DFT results

When solid Sc(C5HMe4)3 (C5HMe4 has SMILES Cc1c(C)c(C)[cH-]c1C) (hypothetical molecular crystal built by substitution into the Lu analogue's structure, R3̄, 2 f.u. per primitive cell) is calculated with rev-vdW-DF2, the mean Sc-C bond length is 2.634 Å, the shortest intermolecular C-H contact is 2.66 Å, the shortest intermolecular H-H contact is 2.13 Å and the shortest intermolecular C-C contact is 3.48 Å.